When ZnCd5S5Te (space group Cm, no. 8) is calculated with GW (G0W0@r2SCAN), the calculated largest gap near E_F is 1.370 eV and the calculated highest occupied to lowest unoccupied eigenvalue gap is 1.370 eV.